Task: estimate the PBEsol on r²SCAN geometries result for Pd_Mo in a-Mo2C (arithmetic mean over sites) (remark: not checked against measurements; a learned potential made the glass; some hops end in hardly any well; sites were chosen for an easy hop of the host's atom).
Answer: activation barrier for a jump into an adjacent vacant Mo site 0.51 eV and vacancy-hop activation energy relative to Mo self-diffusion (migration barrier difference minus binding energy) -0.78 eV